Task: estimate the r2SCAN result for Mn2AuGa (P4/mmm).
Answer: electric field gradient V_zz at Au 2.84 ×10²¹ V/m² and asymmetry parameter of the electric field gradient at Au 0.18